First-principles data

Compound, System, Method, Remark, ⁶⁷Zn NMR quadrupolar coupling parameter C_Q [MHz]
amorphous InGaZnO4 of low density (5.24 g/cm³), "Zn atom (bonded to 3 O at 1.87 to 1.96 Å), defect-free, quenched sample 3", r2SCAN with semicore states, such values missed their lab check; a learned potential made the glass, 48.7